Task: estimate the DFT-LDA result for CoNi [P6̄m2, No. 187] (remark: doubtful).
Answer: magnetocrystalline anisotropy energy (MAE, easy axis positive) 0.068 meV atom⁻¹ and Ku 1.048 MJ/m³
In the lab, Co0.5Ni0.5 (alloy, Fm-3m) shows a magnetic anisotropy constant of -0.0108 MJ/m³ (293 K, K1; composition in %).

Task: estimate the TASK result for a two-dimensional (2D) nanosheet of ThNI [P4/nmm, No. 129] (2-layer).
Answer: theoretical VBM–CBM gap 3.69 eV

Q: What does PET-MAD-S 1.6 (machine-learned potential) give for Ir₈Pd [I4/mmm, No. 139]?
A: The formation energy per atom is 0.05 eV/atom.

Q: What does r²SCAN+SOC give for a neutral Ir vacancy in IrPd3Al4 [R3] (32-atom cell, from the pure elements)?
A: The ΔEf is 2.27 eV.

Q: What does SevenNet-0 (machine-learned potential) give for Sr₂MgSb₂ [Cmc2₁, No. 36]?
A: The isotropic shear modulus μ (Hill approximation) is 12.25 GPa, the modulus of elasticity (Hill average) is 32.39 GPa, the Poisson's ratio νH in the Hill approximation is 0.323, the longitudinal wave velocity of the polycrystalline aggregate is 3.318 km s⁻¹, the polycrystalline shear wave velocity is 1.698 km s⁻¹ and the θD^el is 173.7 K.

Q: What does r2SCAN meta-GGA give for a neutral Hf-on-Al antisite in Hf4AlGe7 [C2] (48-atom cell)?
A: The maximum change in position of a host atom is 0.092 Å.

Task: estimate the HSE06 hybrid DFT result for MgHfIr₂ [Fm3̄m, No. 225] (remark: doubtful: it includes the strain energy of another functional's geometry).
Answer: formation energy per atom -1.04 eV/atom

Task: estimate the DFT (PBEsol) result for Hf₂CoSn(100) [P2₁/m, No. 11] (film thickness 16.3 Å).
Answer: E_surf 1.43 J/m²

Task: estimate the r2SCAN meta-GGA result for the (001) surface of MgRhIn2 [Cmcm] (12.6 Å film).
Answer: average nearest-neighbor distance ⟨dNN⟩ 2.716 Å, film thickness (nucleus to nucleus) 11.51 Å and minimum interatomic distance 2.632 Å

Q: What does HSE06+D3(BJ) give for a neutral H interstitial in W2TiMoS8 [P3m1] (48-atom cell, from the pure elements) (remark: doubtful: it includes the strain energy of another functional's geometry)?
A: The ΔEf is 0.10 eV.

Q: What does MACE-MPA-0 (machine-learned potential) give for ordered Zn₀.₅Cd₀.₅SnO₃ [R3, No. 146]?
A: The polycrystalline shear wave velocity is 3.177 km s⁻¹ and the θD^el is 458.2 K.

Task: estimate the HSE06 hybrid DFT result for a neutral Y vacancy in Mg3Y3PdGa2 [P31m] (27-atom cell).
Answer: density of states N(E) averaged over approximately EF ± 0.4 eV 0.616 states/eV per atom

Q: What does HSEsol give for Ta substituting for Se (site 1 of 2) in γ-GaSe [R3m] (7.14% Ta)?
A: The theoretical energy gap between occupied and unoccupied states is 0.000 eV, the net magnetic moment of the simulation cell (spin only) is 1 μB and the highest spin moment of any atom is 0.731 μB.

Q: What does MACE-MPA-0+D3(BJ) (machine-learned potential) give for ordered Rb₂Se₀.₅Te₀.₅ [R3̄m, No. 166]?
A: The bulk modulus is 15 GPa.

Task: estimate the DFT (PBEsol) result for substitutional mercury on the gold site in Y₆AuAg₅ [P2/m, No. 10] (1 out of 4).
Answer: density of states N(E) averaged over approximately EF ± 0.4 eV 0.778 states/eV per atom

Task: estimate the DFT (PBEsol) result for Mn₂FeAl₃ [P4/mmm, No. 123].
Answer: net spin moment 0.69 μB per atom

Task: estimate the MACE-MPA-0 (machine-learned potential) result for Ba2Sr2HfTiS8 [Amm2].
Answer: volume 25.8 A^3/atom

Task: estimate the DD-RSH-CAM result for substitutional nitrogen on the oxygen site (4-fold site) in ordered Ba₀.₅Sr₀.₅SeO₄ [R3̄, No. 148] (12.5% N-doped).
Answer: theoretical energy gap between occupied and unoccupied states 5.335 eV, net magnetic moment of the simulation cell (spin only) 1 μB and highest spin moment of any atom 0.658 μB

Q: What does optB88-vdW+U give for Ba₂UMnS₂O₄ [I4/mmm, No. 139]?
A: The theoretical VBM–CBM gap is 2.17 eV.

Task: estimate the DFT-LDA result for Cd₃S₂Te [Fdd2, No. 43] (remark: doubtful: it includes the strain energy of another functional's geometry).
Answer: formation energy per atom -0.54 eV/atom

Q: What does rVV10 give for NbCoB₂ [Pnma, No. 62]?
A: The density of states N(E) averaged over approximately EF ± 0.4 eV is 0.543 states/eV per atom.

Q: What does r2SCAN meta-GGA give for a (100) slab of ScAlGe (~8 Å thick, indexed on the ordered crystal's axes, outermost Al replaced by Ga)?
A: The density of states N(E) averaged over approximately EF ± 0.2 eV is 0.447 states/eV per atom.

Q: What does HSEsol give for substitutional cobalt on the gold site in beta-Ti₃Au [Pm3̄n, No. 223] (25% Co-doped)?
A: The density of states N(E) averaged over approximately EF ± 0.4 eV is 0.718 states/eV per atom.

Q: What does PET-MAD-S 1.6+D3(BJ) (machine-learned potential) give for CdAt₂ [R3̄m, No. 166]?
A: The softest optical mode frequency at q = 0 (negative if unstable) is 18.40 cm-1.

Q: What does r²SCAN-L give for Pt substituting for Pd (site 2 of 3) in Zr3Pd4 [R-3] (1 in 16)?
A: The density of states N(E) averaged over approximately EF ± 0.4 eV is 0.784 states/eV per atom.

Task: estimate the r2SCAN meta-GGA result for a neutral cesium-on-rubidium antisite (site 2 of 2) in CsRb₂YI₆ [R3, No. 146] (supercell size: 30 atoms, reference: pure elements).
Answer: ΔEf -0.17 eV

Task: estimate the DFT (PBEsol) result for a (110) film of YMnAu4 (about 8 Å thick).
Answer: density of states N(E) averaged over approximately EF ± 0.2 eV 0.509 states/eV per atom, DOS spin polarization near EF -23.57 % and highest spin moment of any atom 4.112 μB

Q: What does HSE06 hybrid DFT give for Ca₂GeP₂(100) [Cmc2₁, No. 36] (film thickness 5.7 Å)?
A: The theoretical VBM–CBM gap is 0.00 eV.

Task: estimate the optB86b-vdW result for V₃Cr₂(001) [I4/mmm, No. 139] (film thickness 14.5 Å).
Answer: theoretical VBM–CBM gap 0.00 eV

Task: estimate the DFT (PBEsol) result for orthorhombic BiF₃(100) (film thickness 16.3 Å).
Answer: E_surf 0.54 J/m²

Q: What does DFT (PBEsol) give for a neutral Ga interstitial in In4Ga2AlAs7 [Cm] (42-atom cell, from the pure elements)?
A: The ΔEf is 1.93 eV.

Task: estimate the r2SCAN meta-GGA result for a two-dimensional (2D) nanosheet of ordered GaSe₀.₅S₀.₅ [R3m, No. 160] (1 monolayer) (remark: doubtful).
Answer: IP 6.16 eV